Q: What does r2SCAN give for the (10-12) surface plane of Fe5Si3 (space group P6_3/mcm, hexagonal)?
A: The surface energy is 1.8 J/m².

Q: What does r2SCAN+rVV10 give for Rb3S12Sc8 (space group C2/m, monoclinic)?
A: The density is 3.38 g/cm³, the energy above competing phases is 12 meV/atom, the cohesive energy is 5.30 eV/atom and the states at Fermi level is 0.27 per eV per atom.